First-principles data

crystal, space group, case, method, work function φ [eV]
tetragonal Y₅Mg₄Al(0 0 1) surface, P4/mmm, "terminated by Y over Mg, Y and Al", DFT (r2SCAN), 2.99